Q: What does r2SCAN+rVV10 give for Na2LaO6I (R-3) (+2% biaxial strain in the (11-20) plane, other dimensions held)?
A: The computed lowest direct band-gap energy E_dir is 3.382 eV.

Task: estimate the PBEsol result for MgCdHg2Se4 (Pm).
Answer: B_0 50 GPa

Q: What does PBEsol give for SrPdGe3 (Fmm2)?
A: The average DOS within approximately ±0.4 eV of the Fermi level is 0.331 states/eV per atom and the highest Γ-point phonon frequency of the simulation cell is 234.3 cm-1.

Task: estimate the r2SCAN result for In2LaNi4Y (P-6m2).
Answer: electrical resistivity at 300 K 23.1 μΩ·cm